Calculated properties

With r²SCAN+rVV10 on r²SCAN geometries, we obtain for cleavage along a (100) plane doped with Si at Ge sites in cubic Ge (Fd-3m) (1.55 Si atoms/nm² (1 per 4 primitive surface cells), charge-neutral supercell, cleaved between atomic layers 1.42 Å apart) (remark: not checked against measurements; the clean faces are a reconstruction, which may need heat to form) a change in the relaxed work of separation per Si atom (its segregation energy from the crystal to the new surface, negative if it embrittles) of 0.25 eV, a relative change in the relaxed work of separation (from the pure crystal's) of 2.5 % and a relaxed work of separation (both faces together) of 2.47 J/m².